Computed values

## Li₄SrBi₂ [P6₃/mmc], temperature: 600, bands: hse06, doping: 20
Boltzmann transport at a constant relaxation time (r²SCAN's bands fitted to HSE06's, with spin-orbit coupling) results
Seebeck coefficient at 600 K and a hole concentration of 10²⁰ cm⁻³ in the constant relaxation time approximation: 102 uV/K
hole conductivity effective mass m*_c (p = 10²⁰ cm⁻³, T = 600 K): 0.38 mₑ
complexity factor N_v*K* at a hole doping level of 10²⁰ cm⁻³ and T = 600 K: 1.1
power factor S²σ at optimal hole doping at 600 K for a relaxation time of 10 fs: 7.7 μW/(cm K²)
peak thermoelectric power factor (PF) for holes along the most favourable axis at 600 K with a constant relaxation time of 10 fs: 19.6 μW/(cm K²)
p-type PF_best/PF_worst at 600 K and the optimal doping for the best axis: 2.1

## KLi2Cu3As2 [R-3m], temperature: 600, bands: hse06, doping: 20
Boltzmann transport at a constant relaxation time (r²SCAN's bands fitted to HSE06's, with spin-orbit coupling) results
Seebeck coefficient at 600 K and a hole concentration of 10²⁰ cm⁻³ in the constant relaxation time approximation: 143 uV/K
hole conductivity effective mass m*_c (p = 10²⁰ cm⁻³, T = 600 K): 0.47 mₑ
complexity factor N_v*K* at a hole doping level of 10²⁰ cm⁻³ and T = 600 K: 1.5
power factor S²σ at optimal hole doping at 600 K for a relaxation time of 10 fs: 13.3 μW/(cm K²)
peak thermoelectric power factor (PF) for holes along the most favourable axis at 600 K with a constant relaxation time of 10 fs: 17.7 μW/(cm K²)
p-type PF_best/PF_worst at 600 K and the optimal doping for the best axis: 3.8

## LiH [Fm-3m], temperature: 600, bands: hse06, doping: 20
Boltzmann transport at a constant relaxation time (r²SCAN's bands fitted to HSE06's, with spin-orbit coupling) results
Seebeck coefficient at 600 K and a hole concentration of 10²⁰ cm⁻³ in the constant relaxation time approximation: 319 uV/K
hole conductivity effective mass m*_c (p = 10²⁰ cm⁻³, T = 600 K): 0.49 mₑ
complexity factor N_v*K* at a hole doping level of 10²⁰ cm⁻³ and T = 600 K: 13.2
power factor S²σ at optimal hole doping at 600 K for a relaxation time of 10 fs: 110.0 μW/(cm K²)
peak thermoelectric power factor (PF) for holes along the most favourable axis at 600 K with a constant relaxation time of 10 fs: 110.0 μW/(cm K²)
p-type PF_best/PF_worst at 600 K and the optimal doping for the best axis: 1.0

## Mg₂RuH₄ [Cmcm], temperature: 600, bands: hse06, doping: 20
Boltzmann transport at a constant relaxation time (r²SCAN's bands fitted to HSE06's, with spin-orbit coupling) results
Seebeck coefficient at 600 K and a hole concentration of 10²⁰ cm⁻³ in the constant relaxation time approximation: 138 uV/K
hole conductivity effective mass m*_c (p = 10²⁰ cm⁻³, T = 600 K): 0.55 mₑ
complexity factor N_v*K* at a hole doping level of 10²⁰ cm⁻³ and T = 600 K: 1.1
power factor S²σ at optimal hole doping at 600 K for a relaxation time of 10 fs: 9.8 μW/(cm K²)
peak thermoelectric power factor (PF) for holes along the most favourable axis at 600 K with a constant relaxation time of 10 fs: 19.8 μW/(cm K²)
p-type PF_best/PF_worst at 600 K and the optimal doping for the best axis: 5.6

## PbTe [P6₃/mmc], temperature: 600, bands: hse06, doping: 20
Boltzmann transport at a constant relaxation time (r²SCAN's bands fitted to HSE06's, with spin-orbit coupling) results
Seebeck coefficient at 600 K and a hole concentration of 10²⁰ cm⁻³ in the constant relaxation time approximation: 189 uV/K
hole conductivity effective mass m*_c (p = 10²⁰ cm⁻³, T = 600 K): 0.49 mₑ
complexity factor N_v*K* at a hole doping level of 10²⁰ cm⁻³ and T = 600 K: 2.7
power factor S²σ at optimal hole doping at 600 K for a relaxation time of 10 fs: 47.5 μW/(cm K²)
peak thermoelectric power factor (PF) for holes along the most favourable axis at 600 K with a constant relaxation time of 10 fs: 120.3 μW/(cm K²)
p-type PF_best/PF_worst at 600 K and the optimal doping for the best axis: 8.1

## Li₄SrP₂ [P6₃/mmc], temperature: 600, bands: hse06, doping: 20
Boltzmann transport at a constant relaxation time (r²SCAN's bands fitted to HSE06's, with spin-orbit coupling) results
Seebeck coefficient at 600 K and a hole concentration of 10²⁰ cm⁻³ in the constant relaxation time approximation: 263 uV/K
hole conductivity effective mass m*_c (p = 10²⁰ cm⁻³, T = 600 K): 1.02 mₑ
complexity factor N_v*K* at a hole doping level of 10²⁰ cm⁻³ and T = 600 K: 2.3
power factor S²σ at optimal hole doping at 600 K for a relaxation time of 10 fs: 36.6 μW/(cm K²)
peak thermoelectric power factor (PF) for holes along the most favourable axis at 600 K with a constant relaxation time of 10 fs: 43.3 μW/(cm K²)
p-type PF_best/PF_worst at 600 K and the optimal doping for the best axis: 1.2

## Y2SiCl2 [R-3m], temperature: 600, bands: hse06, doping: 20
Boltzmann transport at a constant relaxation time (r²SCAN's bands fitted to HSE06's, with spin-orbit coupling) results
Seebeck coefficient at 600 K and a hole concentration of 10²⁰ cm⁻³ in the constant relaxation time approximation: 257 uV/K
hole conductivity effective mass m*_c (p = 10²⁰ cm⁻³, T = 600 K): 1.06 mₑ
complexity factor N_v*K* at a hole doping level of 10²⁰ cm⁻³ and T = 600 K: 2.3
power factor S²σ at optimal hole doping at 600 K for a relaxation time of 10 fs: 25.2 μW/(cm K²)
peak thermoelectric power factor (PF) for holes along the most favourable axis at 600 K with a constant relaxation time of 10 fs: 37.9 μW/(cm K²)
p-type PF_best/PF_worst at 600 K and the optimal doping for the best axis: 495.0

## KSbTe₂ [R3̄m], temperature: 600, bands: hse06, doping: 20
Boltzmann transport at a constant relaxation time (r²SCAN's bands fitted to HSE06's, with spin-orbit coupling) results
Seebeck coefficient at 600 K and a hole concentration of 10²⁰ cm⁻³ in the constant relaxation time approximation: 371 uV/K
hole conductivity effective mass m*_c (p = 10²⁰ cm⁻³, T = 600 K): 1.12 mₑ
complexity factor N_v*K* at a hole doping level of 10²⁰ cm⁻³ and T = 600 K: 7.0
power factor S²σ at optimal hole doping at 600 K for a relaxation time of 10 fs: 70.5 μW/(cm K²)
peak thermoelectric power factor (PF) for holes along the most favourable axis at 600 K with a constant relaxation time of 10 fs: 103.0 μW/(cm K²)
p-type PF_best/PF_worst at 600 K and the optimal doping for the best axis: 18.7